When O interstitial near the SiO₂–Si(110) interface (9.3 Å into the Si from interface 1, bonded to 2 Si at charge 0) is calculated with TASK (remark: one site in one model; shallow levels aren't counted), the stable charge state throughout the Si band gap is 0.00 e.

We ran r²SCAN on a regular Si atom (as a self-trapping site) near the interface of HfO2/SiO2 on Si(001) (0.2 Å into the amorphous HfO2 from interface 2, the first interface of SiO2 with HfO2, at a site bonded to 4 O) (remark: one site in one model; shallow levels aren't counted) and found that its stable charge state throughout the Si band gap is 0.00 e.